Task: estimate the DFT (r2SCAN) result for hcp-Ru STGB (10-12)[1-210] with B solute (most stable interstitial site, one solute atom per 0.69 nm²) (remark: this method missed its lab check).
Answer: segregation energy from an interstitial site in bulk Ru (negative if bound) -0.96 eV